DFT results

| formula | space group | case | functional | result |
|---|---|---|---|---|
| WRh3 | P6_3/mmc, no. 194 | lead-for-tungsten substitution, 1 of 6 replaced | MS1 | density of electronic states g(E) within roughly 0.4 eV on either side of the Fermi level 0.656 states/eV per atom |
| PtTe | R-3m | Cr substituting for Pt, 1 in 14 | DFT-HSE06 | density of electronic states g(E) within roughly 0.4 eV on either side of the Fermi level 0.393 states/eV per atom; degree of spin polarisation around E_F -2.05 %; cell spin magnetic moment 3.121 μ_B; maximum site-projected spin moment 3.436 μ_B |
| Ag8SbP2 | C2/m, no. 12 | - | r2SCAN+SOC | density of electronic states g(E) within roughly 0.4 eV on either side of the Fermi level 0.219 states/eV per atom |
| Pt2NiZn | P4/mmm | neutral H interstitial, 32-atom cell | DFT-r2SCAN | density of electronic states g(E) within roughly 0.4 eV on either side of the Fermi level 0.611 states/eV per atom; degree of spin polarisation around E_F -40.27 %; cell spin magnetic moment 9.458 μ_B; maximum site-projected spin moment 0.894 μ_B |